Computed values

(110)-oriented silicon terminated with one hydrogen per topmost surface atom, reaction SiH3Me → SiH2Me* + H* (opening one of the surface's Si-Si bonds; SiH3Me = methylsilane), 1.25 nm² cell / r2SCAN+rVV10 (remark: this method missed its lab check on barriers) / E_a from the adsorbed state: 2.56 eV / transition-state energy relative to the separated reactants: 2.36 eV
Si0.5Ge0.5(100)(2×1)-H with all dimer atoms singly H-terminated, reaction Si-H* + AlMe3 → Si-AlMe2* + CH4 (ligand exchange on a hydrogen-ended surface), 1.22 nm² cell / transition-state theory on ωB97M-V//r2SCAN+rVV10 with a CCSD(T) cluster correction (remark: not checked against measurements; one random arrangement of the alloy) / log k (base 10, s⁻¹) referenced to the adsorbed state, T = 300 °C: 1.8 / log k (base 10, s⁻¹) referenced to the adsorbed state, T = 400 °C: 3.4
amorphous InGaZnO_x (In/Ga/Zn molar ratio 1/1/4), O atom (bonded to 2 In and 1 Ga; 3.20 Å from the defect) at an O vacancy (charge 0; the missing O was bonded to 2 In and 2 Zn; nearest metals In at 1.8 Å, In at 2.2 Å, Zn at 2.4 Å, Zn at 3.0 Å and Zn at 3.4 Å) / r²SCAN (remark: not checked against measurements; a learned potential made the glass; it may ionize in a larger cell; with the core hole its sign may differ) / O 1s BE shift (initial state only) vs. mean O BE of the defect-free film: -0.09 eV / O 1s binding energy shift in the initial-state approximation, relative to the same atom without the defect: 0.18 eV
amorphous Al2O3 with 7.2 OH per nm², benzenethiol adsorbed, 1.11 nm² cell / transition-state theory on ωB97M-V//r2SCAN+rVV10 (remark: not checked against measurements; one patch of a glass that a learned potential made; the slab has a lower form) / Arrhenius activation energy of molecular desorption at 250 °C: 1.01 eV / lg(k_des/s⁻¹), molecular desorption, T = 150 °C: 5.4 / lg(k_des/s⁻¹), molecular desorption, T = 250 °C: 7.8 / lg(k_des/s⁻¹), molecular desorption, T = 350 °C: 9.3 / lg(k_des/s⁻¹), molecular desorption, T = 450 °C: 10.4
bulk Y2O3 in Ia-3, etch reaction 1/2 Y2O3(s) + 3 H(Me2amd)(g) → Y(Me2amd)3(g) + 1.5 H2O(g) (Me2amd = N,N'-dimethylacetamidinate) / r2SCAN+rVV10 / overall energy of reaction per atom etched: 2.19 eV
hydroxylated α-cristobalite SiO2(101) with 4.9 single silanols per nm², reaction O-HfCl3* + NH3 → O-HfCl2(NH2)* + HCl (co-reactant's ligand exchange; following O-H* + HfCl4 → O-HfCl3* + HCl; the grafted Hf is bonded to one O and one OH of the surface), 1.63 nm² cell / r2SCAN+rVV10 (remark: this method missed its lab check on barriers; the saddle may be that of another motion) / activation barrier from the adsorbed state: 1.90 eV / transition-state energy relative to the separated reactants: 0.66 eV / reverse barrier from the adsorbed products: 0.11 eV / overall energy barrier including desorption (largest rise from any state to a later one): 2.15 eV
cubic Li2Pd3B in No. 212, r2SCAN structure / r2SCAN + Boltzmann transport with a constant relaxation time (remark: this method missed its lab check on Hall coefficients for a constant mean free path) / ordinary R_H (295 K, B → 0): -17.3 ×10⁻¹⁰ m³/C
second intermediate in the aqueous oxidation of the Si-Sn bond of SiH2(OH)-SnH3 (a cluster model of SiGeSn) by HO2⁻, 3 further explicit waters, etchant at 1 mol/L, multistep oxidation; at this point: with the bond broken and a new group on the center / B3LYP-D4/C-PCM / distance between the central Si and the leaving Sn: 4.812 angstrom
bare C54-phase TiSi2(001), MoO2Cl2 adsorbed on a full inhibitor layer of pyridine (bound by pyridine → C5H4N* + H*; 3.8 per nm²), 1.57 nm² cell / r2SCAN+rVV10 (remark: it binds more strongly between the inhibitors; the adsorbed precursor is ionized, so this holds only at about one per cell; the slab has a lower form) / minimum O(molecule)–H(inhibitor) distance: 2.16 angstrom / z(Mo, precursor) − z(top heavy atom, undisturbed layer): 0.4 angstrom / net Bader charge of the adsorbed molecule: -0.84 e
amorphous oxide of Ga and Zn in the atomic ratio 2:1, Ga atom (neighbours O at 1.85, 1.88, 1.89 and 1.96 Å; H at 1.88 and 2.13 Å; nearest metal Ga at 2.98 Å; 1.88 Å from the defect) at an O vacancy holding two H (charge +1; as two H on metals; the missing O was bonded to 2 Ga and 1 Zn; nearest metals Zn at 1.8 Å, Ga at 1.9 Å, Ga at 2.2 Å, Ga at 3.0 Å and Ga at 3.3 Å) / LAK on r2SCAN geometries (remark: a learned potential made the glass; the structure isn't a minimum in HSE06; this form is never the stable one in HSE06) / integrated s spin density within the atom's PAW sphere: -0.002 electrons / p component of the local spin magnetization in the PAW sphere: 0.002 electrons / local d spin magnetization in the PAW sphere: 0.012 electrons
gaseous chloromethane (CH3Cl), C atom (bonded to 3 H and Cl), isolated molecule / r2SCAN ΔSCF on r2SCAN+rVV10 geometries / binding energy E_b of the carbon 1s level with respect to the vacuum level on a scale anchored to one measured peak: 292.55 eV / C 1s XPS peak shift in binding energy, referenced to C with 4 bonded H neighbours in CH4 vapour: 1.71 eV / initial-state contribution to the C 1s core-level shift relative to C bonded to 4 H in gas-phase CH4: 2.14 eV / final-state contribution to the C 1s core-level shift relative to C bonded to 4 H in gas-phase CH4: -0.43 eV
the reaction Ru(Me-amd)2(CO)2* → Ru(Me-amd)2(CO)* + CO* on Ru(0001), Me-amd: N,N'-dimethylacetamidinate / r2SCAN+rVV10//rev-vdW-DF2 (remark: this method puts whole depositions too far uphill) / reaction energy at infinite separation of the adsorbed species: -1.48 eV
gas-phase dissociative ionization e⁻ + ZnH(SMe) → ZnH⁺ + SMe + 2 e⁻ / CCSD(T)//ωB97X-D3(BJ) (remark: not checked against measurements) / thermochemical threshold at 0 K: 11.27 eV
amorphous In-Ga oxide (In:Ga = 1:1), O atom (bonded to 2 In and 2 Ga; 3.01 Å from the defect) at an O vacancy holding two H (charge 0; as two H on metals; the missing O was bonded to 1 In and 2 Ga; nearest metals Ga at 1.9 Å, Ga at 2.0 Å, In at 2.2 Å, In at 3.2 Å and Ga at 3.2 Å) / LAK on r2SCAN geometries (remark: such values missed their lab check; a learned potential made the glass) / C_Q(¹⁷O): 3.05 MHz
clean (110) surface of molybdenum, Mo(CO)6 adsorbed on a full inhibitor layer of methanesulfonic acid (bound by MeSO3H → CH3SO3* + ½ H2; 5.9 per nm²), less one molecule per cell,, 1.54 nm² cell / transition-state theory on optB88-vdW//r2SCAN+rVV10 (remark: not checked against measurements; the reference layer relaxed to a lower form; with estimated vibrations) / Arrhenius activation energy of molecular desorption at 250 °C: 0.49 eV / lg(k_des/s⁻¹), molecular desorption, T = 150 °C: 10.6 / lg(k_des/s⁻¹), molecular desorption, T = 250 °C: 11.7 / lg(k_des/s⁻¹), molecular desorption, T = 350 °C: 12.5
rhombohedral aluminum fluoride, Si substitutional on F (Si_{F}) / r²SCAN / nearest-neighbor Si-F distance (charge state +3): 1.65 angstrom / Si dopant offset from the lattice site at q = +3: 1.04 angstrom / nearest-neighbor Si-F distance (charge state +2): 1.69 angstrom / Si dopant offset from the lattice site at q = +2: 1.04 angstrom / nearest-neighbor Si-F distance (charge state +1): 1.75 angstrom / Si dopant offset from the lattice site at q = +1: 0.94 angstrom
4H-silicon carbide in No. 186, Ir interstitial (Ir_{i}), net spin 1 μB at charge 0 and 0 μB at charge -1 / DD-r2SCAN (remark: such values missed their lab check) / photon energy of vertical emission on electron capture at charge 0, if radiative: 0.78 eV / E_abs for electron photoemission to the conduction band from q = -1 (vertical): 1.89 eV / classical (Franck-Condon) emission energy for radiative hole capture at charge -1: 1.62 eV / Franck-Condon photoionization energy for hole release from charge 0: 2.72 eV
a shorted capacitor of tetragonal (P4mm) PbTiO3 (001) between TiN(001) electrodes, 16 cation planes thick, ending in TiO2 below and PbO above, rock-salt TiN strained to fit the film, abrupt single-domain model, polarized away from the top interface / PBEsol on r2SCAN+rVV10 geometries (remark: not checked against measurements; the electrode is strained by up to 8.1%; sensitive to the k-mesh; carriers spilled into the film in r2SCAN+rVV10, so barriers and fields reflect a pinned band edge, not the interface) / E_z in the film (+z along the out-of-plane polarization): -0.8 MV/cm
the aqueous conversion of [WO2(C6H4O2)(OH)(H2O)]⁻ (distorted octahedral, singlet, ligand bound by 2 phenolic O) to [WO2(C6H4O2)(OH)]⁻ (trigonal bipyramidal, singlet, ligand bound by 2 phenolic O), balanced by liquid water; ligand, in any protonation state: catecholate / LC-ωPBE-D3(BJ)/SMD//B3LYP-D4 with no outer waters (remark: not checked against measurements) / ΔG°(25 °C): -6.6 kJ/mol
the gas-phase ion-pair formation e⁻ + SiFI3 → SiFI2⁺ + I⁻ + e⁻ / ωB97M-V//ωB97X-D3(BJ) (remark: not checked against measurements) / thermochemical threshold at 0 K: 7.56 eV
SiHCl2 adsorbed on Co/Si-terminated CoSi(100) / r2SCAN+rVV10//rev-vdW-DF2 (remark: the same calculation in rev-vdW-DF2 missed its lab check; the slab's lower magnetic state isn't used) / formation energy w.r.t. HCl(g) + SiH4(g) + H2(g): -3.41 eV
low-density a-InGaZnO4 (ρ = 4.75 g/cm³), Ga atom (bonded to 4 O; 3.87 Å from the defect) at interstitial H (charge -1; as a hydroxyl; nearest metals Zn at 2.3 Å, Ga at 2.3 Å, In at 2.6 Å, In at 2.8 Å and In at 2.8 Å) / HSE06 on r2SCAN geometries (remark: such values missed their lab check; a learned potential made the glass; it may ionize in a larger cell; metals trap two of the electrons, and in HSE06 such forms are almost never as stable as charge +1; includes a lasting rearrangement of the glass) / ⁷¹Ga NMR quadrupolar coupling parameter C_Q: 23.1 MHz
decomposition of adsorbed SiHN(C(CH3)(NCH3))(CH3) to adsorbed SiN(C(CH3)(NCH3))(CH3) and an adsorbed hydrogen atom on the silicon-terminated (111) surface of NiSi2 / r2SCAN+rVV10//rev-vdW-DF2 (remark: the same calculation in rev-vdW-DF2 missed its lab check) / forward barrier E_a,fwd, referenced to the adsorbed reactant: 0.46 eV
hydroxylated monoclinic HfO2 (-111) facet with 2.3 terminal OH and 2.3 μ-OH groups per nm², surface Hf atom (bonded to 6 O, and to F of the adsorbate; 1.5 Å below the adsorbate-free surface's top heavy atom; one of 2 alike) beside reacted F2 (split into 2 × F (on Hf)), coverage 0.76 per nm² / PBEsol ΔSCF on r2SCAN+rVV10 geometries (remark: its lab check passed, but had no case like this; its calibration, in a metal, may not carry over; other products may be lower; less sure for a transition metal in a compound) / Hf 4f7/2 XPS peak position on a binding-energy scale zeroed at the adsorbate-free surface's vacuum level and calibrated with one measured line: 21.08 eV